[HSE06@PBE] GeO2 (Pna21): computed smallest direct gap = 5.404 eV [measured: GeO2 (rutile, P42/mnm): band gap 4.68 eV]
[HSE06@PBE] K₂NaAs (#194): computed smallest direct gap = 0.818 eV
[WC] Cs₄BiTaCl₁₂ (#166): computed smallest direct gap = 0.928 eV
[HSE06@PBE] cadmium sulfate (#63): computed smallest direct gap = 5.556 eV